{"compound": "MgCdZnSeS2", "space_group": "C2", "method": "PBEsol", "energy of formation [eV per atom]": -0.89}
{"compound": "Mg2IrCuO6 (magnesium iridium copper oxide)", "space_group": "#146", "system": "Cd_Cu, 1 out of 4", "method": "r2SCAN", "lattice constant a [Å]": 5.133, "lattice constant c [Å]": 13.75, "mean distance from the doped site to its 6 nearest neighbours [Å]": 2.218, "change in volume per atom [%]": 3.093}
{"compound": "Hf2WTiO8", "space_group": "Imm2", "method": "MS1", "net moment [μB per atom]": 0.17}
{"compound": "Pb4Se3Sn2Te3", "space_group": "#12", "method": "PET-OMAD-S (machine-learned potential)", "volume [Å³ per atom]": 30.1}
{"compound": "BaMnWO6 (barium manganese tungsten oxide)", "space_group": "#149", "system": "(11-20) surface, d_slab = 7.6 Å", "method": "HSE06", "ionization potential [eV]": 7.26}
{"compound": "CCaNNi", "system": "thin (100)-oriented layer, about 9 Å thick, orientation given in the ordered crystal's axes, with strontium in place of the outermost calcium", "method": "r2SCAN", "density of states within about 0.2 eV of the Fermi level [states/eV per atom]": 0.458}
{"compound": "GeInS4Y", "space_group": "#4", "method": "DD-RSH-CAM", "calculated widest gap near the Fermi level [eV]": 2.235, "calculated gap between filled and empty levels [eV]": 2.235}
{"compound": "imiterite (Ag2HgS2)", "system": "(100) surface, d_slab = 11.6 Å", "method": "r²SCAN+D3(BJ)-ATM", "ionization potential [eV]": 5.76}
{"compound": "Cu2SSe3SiZn", "space_group": "#1", "method": "HSE06", "calculated widest gap near the Fermi level [eV]": 1.786, "calculated gap between filled and empty levels [eV]": 1.786}
{"compound": "Ge5Si", "space_group": "#187", "system": "Ga_Si, 1 out of 8", "method": "GFN1-xTB (tight binding)", "calculated gap between filled and empty levels [eV]": 0.000}
{"compound": "Ta2NbW2Mo4 intermetallic", "space_group": "#12", "system": "(100) surface, d_slab = 19.3 Å", "method": "PET-OMat-S (machine-learned potential)", "surface energy [J/m²]": 3.13}
{"compound": "Ag7AuAl2Sb (silver gold aluminum antimonide)", "space_group": "#8", "method": "r2SCAN", "energy of formation [eV per atom]": -0.03}